CH3CH2I* → C2H5* + I* on Ru(0001) precovered with 1.3 dmbd nm⁻², 1.59 nm² cell, dmbd: 2,3-dimethylbutadiene
functional: RPBE//rev-vdW-DF2
remark: any barrier to entering the layer is left out; further bonds break past the saddle
transition-state energy relative to the gas-phase reactant: -0.03 eV

elementary step CH3OH(ads) → CH3O(ads) + H(ads) on Mo(110) at a toluene precoverage of 1.1 nm⁻², lateral cell area: 1.75 nm²
functional: RPBE//rev-vdW-DF2
remark: any barrier to entering the layer is left out
transition-state energy relative to the gas-phase reactant: 0.25 eV

HCOOH* → CHOH* + O*, Ir(111), 2.5 Me-amd nm⁻² precoverage, 1.61 nm² cell, Me-amd: N,N'-dimethylacetamidinate
functional: rev-vdW-DF2
remark: this method missed its lab check on clean surfaces' barriers; any barrier to entering the layer is left out
transition-state energy relative to the gas-phase reactant: 0.12 eV

reaction Rh(EtCp)(chd)* → Rh(EtCp)* + chd* on Rh(111) precovered with 7.6 O per nm², 1.57 nm² cell, chd: 1,3-cyclohexadiene
functional: r2SCAN+rVV10//rev-vdW-DF2
remark: the same calculation in rev-vdW-DF2 missed its lab check on clean surfaces' barriers; the layer has a lower arrangement that the search missed; counts from the reactant's rearranged layer; the top may be too high, as its layer is in a higher form than the reactant's; the search may have missed a lower arrangement of the layer; any barrier to entering the layer is left out; DFT didn't follow the whole path; the slab's lower magnetic state isn't used
transition-state energy relative to the gas-phase reactant: -0.68 eV